First-principles data

At the r²SCAN with HSE06 band edges level, interstitial Au in beta-Si3N4 in P63/m (remark: a lower state may be missing; a charge may not be stable) shows a ZPL for capture of a valence-band hole (initial charge state 0) of 3.19 eV, a relaxation energy for hole capture in charge state 0 of 0.92 eV, an avg. phonon energy (h⁺ capture at q = 0) of 74 meV, a Huang–Rhys factor S (lower bound, hole capture, q = 0) of 12.5, a crossing-point barrier for nonradiative multiphonon hole capture by the center in charge state 0 of 1.40 eV and an emission linewidth at room temperature for hole capture by the 0 charge state of 0.65 eV.
At the DD-RSH-CAM level, a W interstitial defect in o-hafnium oxide in Pca2_1 (remark: a lower state may be missing; this method missed its lab check on levels) shows a zero-phonon transition energy for electron capture by the q = +4 defect of 3.85 eV, a reorganization energy for electron capture by the q = +4 defect of 1.02 eV, an average phonon energy for electron capture in charge state +4 of 77 meV, a Huang–Rhys factor (lower bound) for electron capture in the +4 charge state of 13.1, a classical ΔEb for nonradiative electron capture at charge +4 of 1.98 eV and a PL peak position for radiative electron capture by the +4 charge state of 2.84 eV.
At the DD-RSH-CAM level, Zr-site B in monoclinic zirconia (remark: this method missed its lab check on levels) shows a zero-phonon transition energy for electron capture by the q = 0 defect of 4.54 eV, a reorganization energy for electron capture by the q = 0 defect of 1.50 eV, an average phonon energy for electron capture in charge state 0 of 61 meV, a Huang–Rhys factor (lower bound) for electron capture in the 0 charge state of 24.5, a classical ΔEb for nonradiative electron capture at charge 0 of 1.55 eV and a PL peak position for radiative electron capture by the 0 charge state of 3.05 eV.
At the DFT-HSE06 level, In-site Fe in zinc-blende indium phosphide (remark: this method missed its lab check on levels) shows a zero-phonon transition energy for electron capture by the q = 0 defect of 0.84 eV, a reorganization energy for electron capture by the q = 0 defect of 0.15 eV, an average phonon energy for electron capture in charge state 0 of 32 meV, a Huang–Rhys factor (lower bound) for electron capture in the 0 charge state of 4.7, a classical ΔEb for nonradiative electron capture at charge 0 of 0.77 eV and a PL peak position for radiative electron capture by the 0 charge state of 0.68 eV.
According to r²SCAN with HSE06 band edges, interstitial N in zinc-blende BP in F-43m (remark: a lower state may be missing) has a ZPL for capture of a valence-band hole (initial charge state -1) of 1.04 eV, a relaxation energy for hole capture in charge state -1 of 0.19 eV, an avg. phonon energy (h⁺ capture at q = -1) of 65 meV, a Huang–Rhys factor S (lower bound, hole capture, q = -1) of 3.0, a crossing-point barrier for nonradiative multiphonon hole capture by the center in charge state -1 of 0.95 eV and an emission linewidth at room temperature for hole capture by the -1 charge state of 0.28 eV.
According to DFT-HSE06, interstitial W in ZnTe in F-43m (remark: a lower state may be missing; this method missed its lab check on levels) has a zero-phonon transition energy for electron capture by the q = +2 defect of 1.45 eV, a reorganization energy for electron capture by the q = +2 defect of 0.17 eV, an average phonon energy for electron capture in charge state +2 of 19 meV, a Huang–Rhys factor (lower bound) for electron capture in the +2 charge state of 8.9, a classical ΔEb for nonradiative electron capture at charge +2 of 2.46 eV and a PL peak position for radiative electron capture by the +2 charge state of 1.28 eV.
At the r²SCAN with HSE06 band edges level, Sc-site C in C-type scandium oxide (Wyckoff position 24d, coordinated by 6 O at an average distance of 2.12 Å) (remark: this method missed its lab check on levels) shows a ZPL for capture of a valence-band hole (initial charge state -1) of 3.58 eV, a relaxation energy for hole capture in charge state -1 of 1.51 eV, an avg. phonon energy (h⁺ capture at q = -1) of 89 meV, a crossing-point barrier for nonradiative multiphonon hole capture by the center in charge state -1 of 0.70 eV and an emission linewidth at room temperature for hole capture by the -1 charge state of 0.89 eV.
At the DD-RSH-CAM level, Se-site N in orthorhombic GeAsSe in Pnna (remark: this method missed its lab check on levels) shows a zero-phonon transition energy for electron capture by the q = 0 defect of 1.48 eV, a reorganization energy for electron capture by the q = 0 defect of 0.42 eV, an average phonon energy for electron capture in charge state 0 of 36 meV, a Huang–Rhys factor (lower bound) for electron capture in the 0 charge state of 11.4, a classical ΔEb for nonradiative electron capture at charge 0 of 0.67 eV and a PL peak position for radiative electron capture by the 0 charge state of 1.06 eV.